{"formula": "H adlayer on the Al-terminated Al3Ti(110) surface", "case": "1.4 nm² of surface per periodic cell", "xc": "r²SCAN+rVV10//rev-vdW-DF2", "remark": "not checked against measurements; the surface itself rearranges", "adlayer formation energy per adsorbate at 23.6/nm², with gas-phase H2 as the reference state [eV]": -0.10}
{"formula": "diffusion of the pair of substitutional Si and a vacancy on Ti sites along the Σ5 (210)[001] symmetric tilt grain boundary in rock-salt TiN", "xc": "r²SCAN", "remark": "not checked against measurements; not relaxed in its magnetic state", "segregation energy of the defect from the TiN lattice interior (negative = trapped at the boundary) [eV]": -1.24}
{"formula": "a stack of monoclinic HfO2(010) between Pt(111) electrodes", "case": "interface 2", "xc": "HSE06", "remark": "one small model of the interface; run without spin; this method failed its lab check on electron barriers", "hole barrier height from the Fermi level to the oxide VBM [eV]": 3.09}
{"formula": "aqueous Si(OSiH3)(OH)2-OSiH3 + H2O2 reaction (Si–O cleaved, etchant O–O bond preserved, SiO2 cluster model)", "case": "3 additional explicit H₂O, etchant at 1 mol L⁻¹, associative reaction path", "xc": "r²SCAN-D4/SMD//B3LYP-D4", "remark": "this method missed its lab check", "G(product complex) − G(separated reactants) at 25 °C [kJ/mol]": 42.0}